DFT results

CNH(ads) → NH(ads) + C(ads) on mixed-terminated (Al/Co) CoAl(110) by r2SCAN+rVV10//rev-vdW-DF2 (remark: the same calculation in rev-vdW-DF2 missed its lab check; the slab's lower magnetic state isn't used) → activation energy from the adsorbed reactant 1.16 eV
formation of cyclo[C(CHC)CCHCHCCH(O)]* and H* from cyclo[C(CHC)CH(O)CCHCHCH]* on the Ru(10$\bar{1}$5) facet by rev-vdW-DF2 (remark: this method missed its lab check) → activation energy from the adsorbed reactant 0.72 eV
reaction Hf(N(CH3)2)2(NH)* → Hf(N(CH3)2)(NH)* + N(CH3)2* on Hf/N-terminated HfN(100) by optB88-vdW//rev-vdW-DF2 (remark: the same calculation in rev-vdW-DF2 missed its lab check; the program warned about an electronic state) → activation energy from the adsorbed reactant 1.45 eV
the reaction SiCl3* → SiCl2* + Cl* on Cu(111) by r2SCAN+rVV10//rev-vdW-DF2 (remark: the same calculation in rev-vdW-DF2 missed its lab check) → activation energy from the adsorbed reactant 0.19 eV
CH$_{3}$CHC(O)CHCCC* → CH$_{2}$CHC(O)CHCCC* + H* on Ir(211) by optB88-vdW//rev-vdW-DF2 (remark: the same calculation in rev-vdW-DF2 missed its lab check) → activation energy from the adsorbed reactant 0.63 eV
reaction Ti(N(CH3)2)2(NH)Cl2* → Ti(N(CH3)2)2Cl2* + NH* on N/Ti-terminated TiN(100) by optB88-vdW//rev-vdW-DF2 (remark: the same calculation in rev-vdW-DF2 missed its lab check) → activation energy from the adsorbed reactant 2.16 eV
cleavage of adsorbed cyclo[CH(SiI$_{3}$)CHCHCHCH] into adsorbed cyclopentadienyl and adsorbed SiI$_{3}$ on the Si-terminated CoSi$_{2}$(111) surface by rev-vdW-DF2 (remark: this method missed its lab check) → activation energy from the adsorbed reactant 1.01 eV, transition-state energy relative to the gas-phase reactant -0.13 eV
Rh(CH$_{2}$CHCH$_{2}$)(CO)$_{2}$* fragmentation step giving Rh(CO)$_{2}$* + CH$_{2}$CHCH$_{2}$* on an Rh(211) slab by optB88-vdW//rev-vdW-DF2 (remark: the same calculation in rev-vdW-DF2 missed its lab check; an earlier saddle may be higher; the top lies below the separated reactants or products) → activation energy from the adsorbed reactant -0.03 eV, transition-state energy relative to the gas-phase reactant -4.20 eV
the reaction Mo(N(CH3)2)2(NH3)* → Mo(N(CH3)2)2* + NH3* on Mo/N-terminated β-Mo2N(001) by RPBE//rev-vdW-DF2 → activation energy from the adsorbed reactant 0.83 eV
H atom transfer from adsorbed CH$_{3}$CCHCCH$_{2}$ to the Si-terminated NiSi$_{2}$(111) surface, leaving CH$_{3}$CCHCCH* by optB88-vdW//rev-vdW-DF2 (remark: the same calculation in rev-vdW-DF2 missed its lab check) → activation energy from the adsorbed reactant 1.36 eV
AlHCl2(a) → AlCl2(a) + H(a) on the W(110) facet by optB88-vdW//rev-vdW-DF2 (remark: the same calculation in rev-vdW-DF2 missed its lab check; the top lies below the separated reactants or products) → activation energy from the adsorbed reactant 0.11 eV, transition-state energy relative to the gas-phase reactant -2.76 eV
the reaction TiBr4* → TiBr3* + Br* on Si/Ti-terminated C54-TiSi2(131) (axes a < b < c) by RPBE//rev-vdW-DF2 (remark: it probably has a faster way to split) → activation energy from the adsorbed reactant 0.08 eV, transition-state energy relative to the gas-phase reactant -1.63 eV
H atom transfer from adsorbed Si$_{3}$H$_{8}$ to the Si-terminated Mo$_{3}$Si(110) surface, leaving SiH$_{3}$SiH$_{2}$SiH$_{2}$* by optB88-vdW//rev-vdW-DF2 (remark: the same calculation in rev-vdW-DF2 missed its lab check; it probably has a faster way to split) → activation energy from the adsorbed reactant 0.17 eV, transition-state energy relative to the gas-phase reactant -1.79 eV
bond scission in C$_{2}$H$_{5}$* to give CH$_{3}$* and CH$_{2}$* on NiSi(010) with a mixed Ni–Si termination (axis convention b < a < c) by rev-vdW-DF2 (remark: this method missed its lab check) → activation energy from the adsorbed reactant 2.13 eV
CH$_{3}$OH* → CH$_{3}$O* + H* on Ni(111) by optB88-vdW//rev-vdW-DF2 (remark: the same calculation in rev-vdW-DF2 missed its lab check) → activation energy from the adsorbed reactant 0.95 eV, transition-state energy relative to the gas-phase reactant 0.32 eV
the reaction CH3C(O)O* → CH2C(O)O* + H* on Mo(111) by optB88-vdW//rev-vdW-DF2 (remark: the same calculation in rev-vdW-DF2 missed its lab check) → activation energy from the adsorbed reactant 0.91 eV
elementary step SiClCH3* + * → SiCH3* + Cl* on NbSi2(10-12) with Si termination by RPBE//rev-vdW-DF2 (remark: only an estimate, as no saddle converged) → activation energy from the adsorbed reactant 0.39 eV
reaction Ta(N(CH3)2)(NH3)* → Ta(HN(CH3)2)(NH2)* on N-terminated ε-TaN(10-11) by optB88-vdW//rev-vdW-DF2 (remark: the same calculation in rev-vdW-DF2 missed its lab check) → activation energy from the adsorbed reactant 0.94 eV
the reaction AlCl* → Al* + Cl* on Al-terminated Al3Ta(110) by rev-vdW-DF2 (remark: this method missed its lab check; the saddle is mainly another motion than the bond's breaking) → activation energy from the adsorbed reactant 0.15 eV, transition-state energy relative to the gas-phase reactant -1.33 eV
the reaction CHNH* → CH* + NH* on Si/Ti-terminated Ti5Si3(0001) by RPBE//rev-vdW-DF2 (remark: its magnetic state may differ from rev-vdW-DF2's; the program warned about an electronic state) → activation energy from the adsorbed reactant 1.02 eV
reaction SiN(C(CH3)(NCH3))(CH3)* → Me-amd* + Si* on Ni-terminated δ-Ni2Si(100) (axes b < a < c), Me-amd: N,N'-dimethylacetamidinate by RPBE//rev-vdW-DF2 (remark: the surface itself rearranges) → activation energy from the adsorbed reactant 0.92 eV
bond scission in adsorbed CCCC to give 2 C2* on the Co/Si-terminated surface of CoSi(100) by optB88-vdW//rev-vdW-DF2 (remark: the same calculation in rev-vdW-DF2 missed its lab check) → activation energy from the adsorbed reactant 1.14 eV
SiH$_{3}$CH$_{2}$CHCH$_{2}$(ads) → SiH$_{2}$CH$_{2}$CHCH$_{2}$(ads) + H(ads) on Si-terminated PtSi(011) (axes b < a < c) by r2SCAN+rVV10//rev-vdW-DF2 (remark: the same calculation in rev-vdW-DF2 missed its lab check; the saddle has no imaginary mode on a rigid slab; the barrier may be too low, as DFT didn't follow the whole path) → activation energy from the adsorbed reactant 0.35 eV, transition-state energy relative to the gas-phase reactant -1.68 eV
CHCHCH$_{2}$O* → CCHCH$_{2}$O* + H* on Co(0001) by optB88-vdW//rev-vdW-DF2 (remark: the same calculation in rev-vdW-DF2 missed its lab check) → activation energy from the adsorbed reactant 0.30 eV
the reaction CH3O* → CH3* + O* on Si-terminated hexagonal MoSi2(10-11) by rev-vdW-DF2 (remark: this method missed its lab check) → activation energy from the adsorbed reactant 1.73 eV
I atom transfer from adsorbed SiBr$_{3}$I to the Si-terminated TaSi$_{2}$(10$\bar{1}$2) surface, leaving SiBr$_{3}$* by r2SCAN+rVV10//rev-vdW-DF2 (remark: the same calculation in rev-vdW-DF2 missed its lab check) → activation energy from the adsorbed reactant 0.25 eV, transition-state energy relative to the gas-phase reactant -0.30 eV
reaction Sc(CH3NC(CH3)NCH2)(Me-amd)2* → Sc(Me-amd)2* + CH3NC(CH3)NCH2* on Al/Sc-terminated Al3Sc(111), Me-amd: N,N'-dimethylacetamidinate by rev-vdW-DF2 (remark: this method missed its lab check; the barrier may be too low, as DFT didn't follow the whole path) → activation energy from the adsorbed reactant 0.52 eV
reaction Rh(Cp)* → Rh(cyclo[CCHCHCHCH])* + H* on Si-terminated MnP-type RhSi(011) (axes b < a < c) by rev-vdW-DF2 (remark: this method missed its lab check; the barrier may be too low, as DFT didn't follow the whole path) → activation energy from the adsorbed reactant 1.66 eV
the reaction CHCC* → CH* + C2* on Al/Rh-terminated RhAl(110) by RPBE//rev-vdW-DF2 → activation energy from the adsorbed reactant 1.35 eV
the reaction Al(acac)I2* → AlI2* + acac* on Al/Ir-terminated IrAl(110), acac: acetylacetonate by optB88-vdW//rev-vdW-DF2 (remark: the same calculation in rev-vdW-DF2 missed its lab check; the barrier may be far too high, as the path may not begin at the reactant's lowest pose; DFT didn't follow the whole path) → activation energy from the adsorbed reactant 0.96 eV, transition-state energy relative to the gas-phase reactant -1.35 eV
CH$_{2}$C(O)O* → CH$_{2}$CO* + O* on Pt(111) by optB88-vdW//rev-vdW-DF2 (remark: the same calculation in rev-vdW-DF2 missed its lab check) → activation energy from the adsorbed reactant 0.96 eV
H atom transfer from adsorbed AlH$_{3}$F to the Al-terminated RuAl(100) surface, leaving AlH$_{2}$F* by optB88-vdW//rev-vdW-DF2 (remark: the same calculation in rev-vdW-DF2 missed its lab check) → activation energy from the adsorbed reactant 0.93 eV